Within one-shot HSE06 on r²SCAN+rVV10 orbitals and geometries, an m-HfO2 (-111) slab in vacuum (P21/c, 6 cation layers) (Be-doped in the first subsurface cation layer, 1 Be on Hf sites and 1 oxygen vacancy per 44 Å², unpassivated) (remark: the same calculation in r2SCAN+rVV10 missed its lab check) is found to have a segregation energy from the film's middle (negative if favorable) of -0.575 eV per Be.